{"formula": "potassium metathiosilicate", "sg": "C2/m", "xc": "r²SCAN+rVV10", "volume [Å³/atom]": 26.5}
{"formula": "Mg4Al3", "sg": "C2/m", "xc": "r2SCAN", "volume [Å³/atom]": 19.5}
{"formula": "NbNi9In2", "sg": "P4/mmm", "xc": "r2SCAN", "volume [Å³/atom]": 12.4}
{"formula": "LiBaHoTe3", "sg": "Cmcm", "xc": "r²SCAN+rVV10", "volume [Å³/atom]": 31.6}
{"formula": "Ba3Au2Si4", "sg": "C2/m", "xc": "r2SCAN", "volume [Å³/atom]": 26.7}
{"formula": "Ni4PdAl5", "sg": "P4/mmm", "xc": "r2SCAN", "volume [Å³/atom]": 12.2}
{"formula": "ZrVAl", "sg": "Amm2", "xc": "r2SCAN", "volume [Å³/atom]": 17.6}
{"formula": "Zr2CBi", "sg": "P6_3/mmc", "xc": "r2SCAN", "volume [Å³/atom]": 18.8}
{"formula": "Fe3CuAl4", "sg": "P4/mmm", "xc": "r2SCAN", "volume [Å³/atom]": 12.4}
{"formula": "Zr6Rh5Zn", "sg": "Immm", "xc": "r2SCAN", "volume [Å³/atom]": 17.9}
{"formula": "Mg6Rh", "sg": "Cmcm", "xc": "r2SCAN", "volume [Å³/atom]": 20.3}
{"formula": "Fr2CuAmCl6", "sg": "Fm-3m", "xc": "r²SCAN+rVV10", "volume [Å³/atom]": 28.8}